Simulation summary

[r2SCAN+rVV10] SrCdI₄ (strontium cadmium iodide) (space group C2/m): crystallographic density Dx = 4.83 g/cm³, decomposition energy ΔEd (compound minus competing phases) = 35 meV/atom, cohesive energy = 2.81 eV/atom
[r²SCAN] RbPdAuCl₄ (rubidium palladium gold chloride) (space group P1̄): crystallographic density Dx = 4.09 g/cm³, decomposition energy ΔEd (compound minus competing phases) = 66 meV/atom, cohesive energy = 2.92 eV/atom
[r2SCAN+U] Co₂WCl₇ (cobalt tungsten chloride) (space group Pm): crystallographic density Dx = 3.25 g/cm³, decomposition energy ΔEd (compound minus competing phases) = 20 meV/atom
[r²SCAN] Cs₃RuO₅ (cesium ruthenium oxide) (space group I4/mcm): crystallographic density Dx = 4.66 g/cm³